wurtzite MgTe (11-20), 6.9 Å slab by HSE06 → electron affinity χ 2.86 eV
AlIn5As6 (space group Cm), (010) surface, 19.2 Å film by PBE → electron affinity χ 4.17 eV
hexagonal ordered CaCl1.5Br0.5 (11-20) (space group P-6m2, No. 187), 4.7 Å slab by PBE+D3(BJ) → electron affinity χ 1.79 eV
monoclinic Sc5AlN6 (100) (space group C2/m, No. 12), 20.1 Å slab by PW91 → electron affinity χ 3.31 eV
trigonal ordered Mg0.5Zn0.5O (11-20) (space group P3m1, No. 156), 6.6 Å slab by PBEsol → electron affinity χ 3.35 eV
orthorhombic SiO2 (110) (space group C2221, No. 20), 13.0 Å slab by PBE0@PBE → electron affinity χ 3.56 eV [observed: SiO2 (amorphous): electron affinity = 0.9 eV (298 K)]
thortveitite-type In2Ge2O7 (110) (space group C2/m, No. 12), 16.0 Å slab by HSE06@PBE → electron affinity χ 5.60 eV
rhombohedral ordered Ga0.8Al0.2Sb (11-20) (space group R3m, No. 160), 8.7 Å slab by PBE → electron affinity χ 3.77 eV
thortveitite-type Mg2As2O7 (space group C2/m), (110) surface, 15.5 Å film by PBE → electron affinity χ 4.53 eV
BiSbS3 (space group C2/m), sheet, 2 layers by PBE+D3(BJ) → electron affinity χ 5.16 eV
alpha-MgCl2 (space group R-3m), sheet, 1 layer by PBEsol+D3 → electron affinity χ 2.22 eV
trigonal ZnSiN2 (11-20) (space group P3m1, No. 156), 9.2 Å slab by LDA → electron affinity χ 4.41 eV
Si2CGe (space group P3m1), (11-20) surface, 3.4 Å film by PBE → electron affinity χ 4.45 eV
GeSiO4 (space group I41md), (110) surface, 4.3 Å film by HSE06@PBE → electron affinity χ 5.16 eV
brucite MgH2O2 (space group P-3m1, No. 164), freestanding sheet, 2-layer-thick film by PBEsol+D3 → electron affinity χ 0.32 eV
orthorhombic Sr3P4 (010) (space group Fdd2, No. 43), 12.9 Å slab by r2SCAN → electron affinity χ 2.20 eV